DFT results

Task: estimate the DFT-PBEsol result for ordered Cs0.5Li0.5Ta0.5Nb0.5O3 in R3m, No. 160.
Answer: calculated minimum direct band gap 2.802 eV

Q: What does rSCAN give for ordered Sc0.5Al0.5N in P-3m1, No. 164 (+0.75% equibiaxial strain in (0001))?
A: The calculated minimum direct band gap is 1.845 eV.